Compound, Space group, System, Method, Remark, Result, experiment
Pb2HfSnO6, "R3m, #160", -, PBE, -, volume 14.4 A^3/atom, -
BiAlO3, "R32, #155", -, HSE06@PBE, -, theoretical bandgap energy 2.14 eV, -
σ-Ni2P2O7, -, -2% biaxial strain in the (001) plane, PBE+U, not the ground state, net magnetic moment μ 0.36 μB/atom, -
MgZn2O3, "Cmc21, #36", -2% biaxial strain in the (010) plane, PBE, -, average electron effective mass 0.24 m₀, -
MnGe3S2Se2, Imm2, +3% biaxial strain in the (001) plane, LDA, -, theoretical bandgap energy 0.00 eV, -
hexagonal Na3Sb, -, +1.2% biaxial strain in the (11-20) plane, HSE06@PBE, -, theoretical bandgap energy 0.96 eV, "unstrained Na3Sb (α, P63/mmc): band gap 1.1 eV"
PbSrHf2O6, "P-6m2, #187", on the lattice of PbSrPt2O6, HSE06, -, theoretical minimum direct band gap 3.975 eV, -
Ba2BiNbO6, "P4/mmm, #123", at 6 GPa, LAK, -, DOS near E_F (about ±0.2 eV) 0.124 states/eV per atom, -
Fe2CoNi, "P4mm, #99", -, MACE-MPA-0 (machine-learned potential), -, bulk modulus B_0 151 GPa, -
TeSe5, "P1, #1", -1% uniaxial strain along [001], PBEsol, -, volume 25.2 A^3/atom, -
MnCr2Se2O10, "C2/m, #12", -, r2SCAN, -, maximum local spin moment 4.570 μ_B, -
Al2AsSb, R3m, -, PBE, -, E_form -0.30 eV per atom, -
TiBr2, -, "sheet, +2.4% uniaxial strain along a shortest lattice vector, other dimensions held", r2SCAN, doubtful: the gap is so narrow that the bands may be inverted, average electron effective mass 1.82 m₀, -
V6PbGe, "P-6m2, #187", -, PBEsol, -, volume 14.4 A^3/atom, -
Ta5NbC6, "P-6, #174", -, BLYP, -, DOS near E_F (about ±0.4 eV) 0.497 states/eV per atom, -
HfZrRe2Si2, "P-62m, #189", -, PBE, -, density 12.06 g/cm3; mean nearest-neighbour (NN) spacing 2.590 Å; lattice parameter a 6.978 Å; lattice constant c 6.838 Å, -